formula	symmetry	case	functional	result
Sr3Ca3As4P2	P-62m	-	MS-B86bl	cell volume per atom 28.8 Å^3/atom
Y3PdZn2	P4/mmm	-	r²SCAN	DOS within ~0.2 eV of EF 0.627 states/eV per atom
AgZnInSe3	Cm	-	GGA-PBEsol	bulk modulus K 57 GPa
AsOF	Cc	+1% biaxial strain in the (100) plane	HSE06+D3	longest F–neighbour distance in the first coordination sphere 1.779 Å
L12 NbCo3	Pm-3m	+1.6% uniaxial strain along [001], other dimensions held	N12	DOS within ~0.2 eV of EF 1.032 states/eV per atom; mean Fermi velocity ⟨vF⟩ 2.521 10⁵ m/s; energy difference ΔE with respect to the unstrained lattice 2.747 meV/atom; uniaxial normal stress (compression negative) 5.843 GPa
C10H4Br2N4S4	P21/c	at 4 GPa	LDA	harmonic mean of the directional hole effective masses 1.012 m₀
CsHg4Bi3	P4/mmm	-	r²SCAN	mass density 9.589 g/cm^3; mean distance to the closest neighbouring atom 3.176 Å; unit-cell edge length a 5.678 Å; cell parameter along the c axis 8.390 Å; Hg-site bond length averaged over the 9 nearest neighbours 3.493 Å
RbZnAuTe2	Cmme	+1.2% biaxial strain in the (010) plane	GGA-PBEsol	calculated min. direct gap 1.471 eV